Calculations on TS2 of Ga–As bond oxidation by HO2⁻(aq), Ga(OH)2(H2O)–AsH2 model cluster of GaAs (3 further explicit waters, etchant at 1 mol/L, multistep oxidation; at this point: H transfer) with B3LYP-D4/C-PCM yield a length of the Ga–As bond to the leaving group of 2.570 Å and an imaginary frequency magnitude of 309 cm^-1.